DFT results

compound  space group  case  theory  remark  electron affinity (EA) [eV]
Tl$_{2}$ReCl$_{2}$Br$_{4}$ (110)  C2/m, monoclinic  11.5-Å-thick slab  HISS  not the ground state  4.10
KSrRhH$_{6}$ (110)  F-43m, cubic  5.4-Å-thick slab  GGA-PBEsol  -  1.50